Calculated properties

| Compound | Symmetry | Functional | Result |
|---|---|---|---|
| TmAuAl | Pnma | DFT-r2SCAN | elastic constant (C44) 75.5 GPa; elastic constant (C55) 41.8 GPa; elastic constant (C66) 47.4 GPa |
| Sc4SbSe2 | #63 | DFT-r2SCAN | elastic constant (C44) 26.3 GPa; elastic constant (C55) 40.0 GPa; elastic constant (C66) 61.5 GPa |
| Y4AgSe3 | #65 | DFT-r2SCAN | mean Bader charge (Ag) -1.97 e; mean Bader charge (Y) 1.70 e; mean Bader charge (Se) -1.62 e |
| La2YCu2Ga2 | #166 | DFT-r2SCAN | nearest neighbours (Cu–Ga) 2.53 Å; nearest neighbours (Y–Cu) 3.03 Å; nearest neighbours (La–Ga) 3.11 Å |
| Pr7Co6Al7 | #127 | DFT-r2SCAN | mean Bader basin volume (Pr) 22.0 Å³; mean Bader basin volume (Co) 21.9 Å³; mean Bader basin volume (Al) 17.7 Å³ |
| YAlSn | #63 | DFT-r2SCAN | mean interband ε2 from 800 to 2500 nm 29 |
| Na2CeTiCl8 | #10 | r²SCAN+U+rVV10 | mean Bader basin volume (Na) 9.1 Å³; mean Bader basin volume (Ce) 20.4 Å³; mean Bader basin volume (Ti) 9.7 Å³; mean Bader basin volume (Cl) 32.7 Å³ |
| KBi2SbO6 | R3 | DFT-r2SCAN | energy of formation -1.5 eV/atom |